DFT results

a shorted capacitor of polar (Pca21) Hf0.5Zr0.5O2 (001) between Ti-ended TiN(111) electrodes, 8 cation planes thick, ordered alloy, rock-salt TiN strained to fit the film, abrupt single-domain model, polarization counted from cubic fluorite, with 1/6 O removed for each outermost cation at its top interface, polarized toward the top interface; r²SCAN+rVV10 (remark: not checked against measurements; the reference film became distorted at an interface; includes any change in the interface's reconstruction); uncorrected energy cost of removing oxygen from the stoichiometric interface, with O2 at 0 K as reference: 6.57 eV per O removed